Relaxed structures from a DFT study of C on Si's site near the interface of nitrided SiO2 on the polar faces of 4H-SiC

They can include metastable forms and reference structures, such as a clean host or a free molecule. Learned potentials proposed many of the starting structures, and made any amorphous part.

A periodic cell (C167H6N26O124Si243), relaxed in HSE06:
566
Lattice="10.6704 11.089 0 -11.524 11.089 0 -0.4669 -0.38 26.8402" pbc="T T T"
C -3.527 11.787 0.562
C 7.57 11.782 0.575
C 3.305 7.295 0.719
C 0.212 7.935 0.701
C -9.487 13.145 0.738
C 1.609 13.153 0.734
C 2.856 18.385 0.712
C -0.23 19.047 0.742
C -4.759 6.514 0.77
C -1.389 14.028 0.824
C -5.18 17.605 0.771
C -0.969 2.906 0.86
C 1.219 5.047 0.898
N -2.717 8.779 0.916
N 8.382 8.783 0.924
N -5.688 9.565 0.896
N -0.541 10.965 0.926
C 0.786 16.155 0.894
N -0.973 22.054 0.932
N -1.847 5.81 1.047
N 5.454 9.576 0.962
N -8.644 10.248 0.968
N 2.473 10.249 0.978
N -6.511 12.464 0.952
N 4.587 12.467 0.958
N -4.423 14.695 0.998
N 6.671 14.693 1.003
N -7.324 15.371 1.002
N 3.768 15.375 1.003
N -2.271 16.912 1.037
Si -6.072 7.854 1.304
Si 5.049 7.858 1.327
Si -1.043 9.281 1.319
Si -3.988 10.003 1.277
Si 7.154 10.021 1.331
Si -1.785 12.22 1.329
Si -3.048 7.068 1.428
Si 2.005 8.549 1.357
Si -6.955 10.757 1.387
Si 4.163 10.762 1.409
Si -9.942 11.41 1.384
Si 1.165 11.412 1.383
Si 9.294 12.179 1.377
Si -4.835 12.989 1.372
Si 6.261 12.989 1.378
Si -7.758 13.676 1.389
Si 3.338 13.679 1.389
Si 0.341 14.425 1.448
Si 2.519 16.61 1.449
Si -3.472 18.164 1.427
Si 1.557 19.644 1.358
Si -1.499 20.4 1.38
Si 0.767 3.317 1.458
Si -2.319 4.12 1.469
Si 2.953 5.514 1.451
Si -0.157 6.24 1.494
Si -2.744 15.225 1.457
Si -5.676 15.865 1.459
Si 5.418 15.865 1.461
Si -0.589 17.346 1.5
C -6.119 7.777 3.216
C 5.023 7.791 3.231
C 2.003 8.496 3.25
C -0.965 9.233 3.228
C -3.965 10.024 3.202
C -1.833 12.22 3.231
C 1.518 19.603 3.249
C 0.729 3.302 3.319
C -2.258 4.046 3.328
C 2.887 5.562 3.316
C -0.118 6.278 3.341
C -3.12 7.044 3.299
C 7.327 10.086 3.29
C -6.956 10.734 3.27
C 4.184 10.73 3.285
C -9.941 11.469 3.268
C 1.167 11.469 3.269
C 9.207 12.023 3.312
C -4.809 12.942 3.26
C 6.284 12.947 3.264
C -7.809 13.678 3.279
C 3.289 13.683 3.28
C 0.318 14.435 3.312
C -2.691 15.178 3.32
C -5.664 15.917 3.321
C 5.428 15.917 3.323
C 2.449 16.662 3.314
C -0.565 17.416 3.345
C -3.546 18.142 3.297
C -1.551 20.477 3.322
Si 0.278 1.556 3.912
Si 2.449 3.818 3.93
Si -0.55 4.546 3.941
Si -3.537 5.31 3.94
Si 4.595 6.068 3.925
Si 1.594 6.785 3.925
Si -1.407 7.532 3.92
Si -4.404 8.293 3.874
Si 6.747 8.322 3.891
Si -7.41 9.013 3.878
Si 3.725 9.008 3.886
Si 0.729 9.738 3.888
Si -2.254 10.483 3.859
C 8.833 10.492 3.862
Si -5.246 11.226 3.893
Si 5.909 11.233 3.91
Si -8.237 11.959 3.909
Si 2.88 11.958 3.913
Si -0.12 12.698 3.899
Si -3.112 13.44 3.904
Si 7.98 13.385 3.918
Si -6.094 14.178 3.913
Si 5.001 14.179 3.916
Si 2.027 14.924 3.928
Si -0.983 15.669 3.939
Si -3.966 16.418 3.939
Si 4.153 17.155 3.921
Si 1.152 17.888 3.926
Si -1.869 18.677 3.935
Si 0.243 20.861 3.903
C 8.834 10.486 5.558
C 0.305 1.604 5.792
C 2.449 3.833 5.808
C -0.548 4.565 5.815
C -3.54 5.323 5.815
C 4.583 6.063 5.806
C 1.589 6.79 5.81
C -1.409 7.536 5.803
C -4.404 8.282 5.779
C 6.699 8.279 5.785
C -7.39 9.005 5.782
C 3.714 9.004 5.787
C 0.729 9.736 5.783
C -2.259 10.478 5.763
C -5.247 11.225 5.791
C 5.85 11.233 5.798
C -8.233 11.962 5.799
C 2.866 11.964 5.801
C -0.124 12.697 5.787
C -3.11 13.439 5.794
C 7.98 13.44 5.798
C -6.09 14.181 5.799
C 5.006 14.183 5.801
C 2.021 14.925 5.808
C -0.976 15.661 5.814
C -3.966 16.413 5.816
C 4.152 17.153 5.804
C 1.158 17.883 5.811
C -1.843 18.625 5.808
C 0.302 20.831 5.787
Si 9.258 12.182 6.346
Si 0.738 3.331 6.413
Si -2.265 4.081 6.411
Si 2.878 5.562 6.421
Si -0.127 6.302 6.415
Si -3.119 7.049 6.423
Si -6.105 7.785 6.422
Si 4.998 7.784 6.424
Si 2.01 8.513 6.429
Si -0.978 9.257 6.416
Si -3.967 9.997 6.411
Si 7.147 10.005 6.36
Si -6.956 10.728 6.418
Si 4.145 10.73 6.419
Si -9.94 11.46 6.409
Si 1.157 11.459 6.404
Si -1.832 12.197 6.398
Si -4.815 12.947 6.422
Si 6.279 12.95 6.428
Si -7.794 13.688 6.417
Si 3.302 13.691 6.418
Si 0.31 14.425 6.414
Si -2.69 15.172 6.413
Si -5.67 15.911 6.429
Si 5.424 15.913 6.428
Si 2.448 16.655 6.421
Si -0.558 17.396 6.415
Si -3.546 18.137 6.431
Si 1.578 19.605 6.427
Si -1.421 20.363 6.363
C 9.259 12.177 8.24
C 0.738 3.334 8.291
C -2.27 4.087 8.28
C -5.25 4.823 8.314
C 2.88 5.562 8.297
C -0.133 6.309 8.289
C -3.116 7.044 8.314
C -6.106 7.779 8.312
C 4.995 7.777 8.311
C -9.093 8.514 8.322
C 2.007 8.511 8.324
C -0.977 9.26 8.308
C -3.969 9.994 8.303
C 7.143 9.999 8.27
C -6.957 10.727 8.313
C 4.142 10.728 8.312
C -9.937 11.454 8.283
C 1.159 11.454 8.282
C -1.833 12.192 8.275
C -4.816 12.95 8.309
C 6.278 12.953 8.311
C -7.789 13.692 8.293
C 3.307 13.694 8.294
C 0.31 14.427 8.294
C -2.696 15.178 8.283
C -5.675 15.909 8.315
C 2.451 16.653 8.297
C -0.562 17.4 8.288
C -3.543 18.133 8.317
C -1.417 20.361 8.273
Si -1.006 2.828 8.847
Si -3.966 3.593 8.935
Si 1.164 5.095 8.888
Si -1.828 5.803 8.931
Si -4.825 6.547 8.944
Si -2.684 8.772 8.939
Si -5.676 9.495 8.946
Si 5.43 9.497 8.93
Si -11.643 10.983 8.92
Si -0.541 10.983 8.935
Si -3.536 11.717 8.934
Si 7.562 11.716 8.919
Si -6.525 12.455 8.939
Si 4.571 12.456 8.939
Si -9.487 13.167 8.886
Si 1.609 13.168 8.887
Si -1.431 13.926 8.865
Si -4.392 14.681 8.937
Si -7.378 15.416 8.949
Si 3.717 15.418 8.95
Si 0.737 16.188 8.889
Si -2.256 16.894 8.933
Si -5.251 17.635 8.945
Si -0.142 19.118 8.934
Si -3.111 19.865 8.925
Si -7.811 7.281 8.956
Si 3.29 7.28 8.956
Si 0.293 8.021 8.951
Si -8.667 10.236 8.954
Si 2.432 10.235 8.954
C -1.013 2.829 10.698
C 1.166 5.108 10.746
C -9.476 13.156 10.744
C 1.62 13.156 10.745
C -1.439 13.924 10.712
C 0.739 16.199 10.748
C -3.959 3.598 10.826
C -1.824 5.8 10.83
C -4.822 6.546 10.838
C -2.682 8.78 10.831
C -5.683 9.484 10.845
C 5.419 9.485 10.833
C -11.633 10.992 10.826
C -0.534 10.992 10.838
C -3.535 11.722 10.829
C 7.562 11.722 10.817
C -6.531 12.455 10.832
C 4.565 12.456 10.831
C -4.385 14.686 10.829
C -2.252 16.89 10.831
C -5.248 17.633 10.837
C -0.152 19.111 10.846
C -3.109 19.87 10.82
C -7.818 7.271 10.861
C 3.281 7.27 10.86
C 0.28 8.017 10.858
C -8.673 10.229 10.862
C 2.425 10.229 10.863
C -7.376 15.418 10.855
C 3.72 15.419 10.856
Si 0.731 3.333 11.132
Si 0.306 14.425 11.138
Si -1.389 1.142 11.424
Si -2.23 4.061 11.427
Si -3.106 7.048 11.431
Si 7.121 10.001 11.443
Si -1.814 12.233 11.433
Si -4.824 12.962 11.437
Si 6.274 12.962 11.431
Si -2.657 15.153 11.434
Si -3.533 18.139 11.427
Si -5.232 4.823 11.476
Si 2.845 5.541 11.486
Si -0.121 6.276 11.485
Si -6.112 7.752 11.49
Si 4.988 7.753 11.486
Si -9.116 8.496 11.479
Si 1.985 8.495 11.482
Si -0.979 9.281 11.472
Si -3.978 10 11.45
Si -6.957 10.726 11.458
Si 4.143 10.726 11.453
Si -9.935 11.484 11.495
Si 1.164 11.484 11.5
Si -7.819 13.69 11.458
Si 3.278 13.69 11.459
Si -5.658 15.911 11.476
Si 2.417 16.631 11.488
Si -0.548 17.369 11.482
Si -1.408 20.372 11.465
C 0.731 3.329 12.855
C 0.307 14.419 12.861
C -1.371 1.172 13.322
C -2.194 4.049 13.345
C -3.098 7.06 13.294
C -3.989 10.011 13.335
C 7.109 10.011 13.328
C -6.962 10.712 13.347
C 4.137 10.711 13.343
C -1.797 12.261 13.33
C -4.841 12.975 13.305
C 6.257 12.974 13.3
C -3.525 18.151 13.291
C -5.191 4.833 13.389
C 2.823 5.502 13.422
C -0.129 6.252 13.436
C -6.13 7.721 13.411
C 4.968 7.722 13.407
C -9.133 8.485 13.364
C 1.966 8.484 13.366
C -0.986 9.314 13.38
C -7.837 13.703 13.364
C 3.261 13.703 13.365
C -2.62 15.14 13.35
C -5.618 15.922 13.389
C 2.396 16.592 13.425
C -0.556 17.343 13.435
C -1.414 20.404 13.374
C -9.934 11.507 13.482
C 1.165 11.507 13.486
Si 0.356 1.841 13.879
Si -2.691 2.358 13.912
Si 2.208 3.736 13.872
Si -0.375 4.382 13.885
Si -3.43 5.332 13.914
Si -7.417 8.983 13.921
Si 3.683 8.982 13.921
Si -2.296 10.556 13.938
Si 8.801 10.557 13.933
Si -5.271 11.252 13.938
Si 5.828 11.252 13.935
Si -0.069 12.931 13.885
Si -3.118 13.448 13.918
Si 1.783 14.826 13.877
Si -0.8 15.473 13.887
Si -3.858 16.424 13.915
Si -1.847 18.675 13.948
Si 4.551 5.962 14.049
Si -1.42 7.584 13.95
Si -4.399 8.265 13.962
Si 6.699 8.267 13.957
Si -8.191 11.979 13.997
Si 2.908 11.979 13.996
Si -6.104 14.218 13.984
Si 4.995 14.218 13.983
Si -6.546 5.961 14.051
Si 1.565 6.732 14.077
Si -10.382 9.745 14.057
Si 0.718 9.744 14.061
Si 1.138 17.823 14.079
C 0.731 3.299 15.169
C 0.306 14.391 15.174
H -4.384 8.26 15.442
H 6.714 8.265 15.437
O -3.131 5.456 15.526
O -7.618 8.942 15.543
O 3.485 8.939 15.543
O -3.561 16.55 15.526
O -2.707 2.192 15.551
O -2.551 10.742 15.572
O 8.548 10.743 15.566
O -7.885 12.063 15.619
O 3.216 12.06 15.619
O -3.137 13.281 15.557
O 4.549 5.675 15.689
N -1.588 7.78 15.663
N -5.227 11.505 15.68
N 5.874 11.505 15.677
N -6.152 14.197 15.745
N 4.948 14.195 15.744
O 4.122 16.761 15.69
N -2.018 18.872 15.66
N 0.738 9.428 15.805
N 0.306 20.521 15.802
N 1.63 6.796 15.856
N 1.202 17.89 15.859
Si -3.606 11.847 16.182
Si 7.494 11.848 16.178
H 0.716 3.27 16.256
Si -8.973 8.444 16.28
Si 2.13 8.437 16.278
Si -6.47 12.559 16.282
Si 4.63 12.558 16.281
H 0.29 14.363 16.261
Si -2.103 6.323 16.423
Si -2.532 17.417 16.423
O -0.733 5.448 16.693
Si -0.614 8.779 16.69
Si -6.509 15.587 16.728
Si 4.589 15.584 16.729
O -1.162 16.542 16.695
Si -1.046 19.872 16.687
Si 0.612 6.261 17.175
Si 0.182 17.356 17.178
O -4.969 5.179 17.702
O -2.87 6.77 17.743
O 0.03 7.687 17.715
O -5.396 16.27 17.702
O -3.299 17.863 17.743
O -0.399 18.782 17.715
O 2.582 8.431 17.806
O -8.522 8.452 17.809
O -1.304 9.704 17.822
O -3.613 11.955 17.761
O 7.485 11.963 17.757
O -7.591 15.023 17.84
O 3.506 15.019 17.839
O -1.742 20.793 17.82
O -6.622 12.608 17.898
O 4.478 12.606 17.897
Si -4.213 6.346 18.519
Si -4.643 17.44 18.517
O 1.153 5.662 18.606
O 0.723 16.758 18.61
O -5.126 7.671 18.7
O 5.963 7.674 18.692
Si 3.572 13.671 18.749
O 0.286 0.662 18.822
O -0.155 11.761 18.837
Si -7.524 13.675 18.75
O 2.088 13.075 18.947
O -9.009 13.081 18.953
Si -1.081 10.479 19.217
Si -1.507 21.571 19.211
Si -8.633 8.864 19.35
Si 2.461 8.859 19.342
O -5.073 10.335 19.308
O 6.031 10.338 19.301
Si -3.904 11.462 19.26
Si 7.195 11.471 19.257
O -9.021 10.431 19.39
O 2.059 10.422 19.361
Si -9.801 11.839 19.567
Si 1.293 11.835 19.563
Si -5.562 8.837 19.737
Si 5.532 8.842 19.729
O -2.53 10.82 19.767
O 8.575 10.842 19.767
O -3.65 5.802 19.924
O -4.081 16.901 19.926
Si 0.679 6.38 20.024
O -7.152 8.768 19.973
O 3.942 8.784 19.968
Si 0.248 17.477 20.028
O -0.956 6.206 20.123
O 1.428 7.84 20.078
O -4.107 12.805 20.13
O 6.983 12.809 20.131
O -1.387 17.304 20.118
O 0.999 18.936 20.08
O -6.908 13.866 20.223
O 4.185 13.861 20.223
O -0.375 9.835 20.566
O -0.804 20.926 20.562
Si -2.291 5.503 20.748
Si -2.72 16.596 20.744
O -2.6 14.967 20.837
O -2.174 3.875 20.851
O -4.884 8.468 21.148
O 6.207 8.468 21.138
O -10.112 11.979 21.164
O 1.006 11.966 21.164
Si -3.187 2.698 21.331
Si -3.606 13.788 21.324
O 1.183 5.677 21.399
O 0.742 16.779 21.411
Si -6.392 13.692 21.741
Si 4.695 13.699 21.744
Si -10.889 10.703 21.827
Si 0.216 10.699 21.83
O -4.976 14.468 21.878
O 6.113 14.472 21.88
O -2.533 6.099 22.221
O -3.467 10.41 22.165
O 7.621 10.409 22.158
O -6.069 12.158 22.172
O 5.015 12.169 22.189
O -2.953 17.18 22.224
O -2.471 1.831 22.5
Si -4.471 9.204 22.506
Si 6.616 9.204 22.497
O -2.884 12.925 22.492
O -0.571 0.075 22.773
O -9.835 9.943 22.796
O 1.262 9.935 22.805
O -0.988 11.17 22.772
O -7.519 14.196 22.764
O 3.56 14.219 22.753
Si 1.285 5.767 23.005
Si -2.546 11.426 23.003
Si 8.541 11.419 23.005
Si 0.86 16.882 23.014
O -5.747 9.816 23.277
O 5.34 9.816 23.267
O -3.738 8.144 23.433
O 7.346 8.14 23.419
O 1.85 4.356 23.512
Si -3.363 6.59 23.494
O 2.315 6.913 23.477
O 1.404 15.463 23.529
Si -3.792 17.678 23.489
O 1.924 18.008 23.465
Si -6.223 11.327 23.551
Si 4.868 11.324 23.56
O -4.706 5.708 23.688
O -5.128 16.786 23.688
O -0.101 6.067 23.767
O -0.508 17.229 23.793
O -7.784 11.305 23.881
O 3.309 11.298 23.896
Si 3.194 3.658 24.035
Si 2.754 14.76 24.033
Si -9.057 10.371 24.158
Si 2.035 10.365 24.169
O -2.896 11.112 24.569
O 8.193 11.096 24.57
O -6.516 7.322 24.717
O 4.576 7.318 24.674
O 4.194 4.685 24.781
Si -5.809 5.868 24.845
Si 5.288 5.868 24.838
O -2.457 6.511 24.81
Si -8.111 7.531 24.807
Si 2.983 7.523 24.804
O 5.721 11.944 24.81
O -5.372 11.961 24.796
O 3.76 15.782 24.78
O -2.892 17.619 24.808
O -8.54 9.063 24.925
O 2.549 9.054 24.936
Si -0.976 6.021 25.126
O -10.002 11.235 25.133
O 1.089 11.235 25.139
O -8.877 13.636 25.078
O 2.22 13.637 25.069
Si -1.407 17.155 25.137
O -0.47 13.268 25.236
O -0.048 2.161 25.253
O -2.817 2.344 25.39
O -3.239 13.457 25.371
O -1.131 4.45 25.529
Si 7.184 11.934 25.537
Si -3.91 11.957 25.526
O -1.543 15.571 25.503
Si 1.435 1.659 25.702
Si 1.006 12.754 25.696
Si -1.782 14.009 25.849
Si -1.362 2.886 25.876
O -0.298 7.119 26.15
O 2.09 17.822 26.149
O -4.993 5.864 26.231
O 2.559 6.719 26.156
O -5.427 16.974 26.228
O -0.781 18.268 26.18
H 0.79 4.667 26.649
H 0.353 15.787 26.645
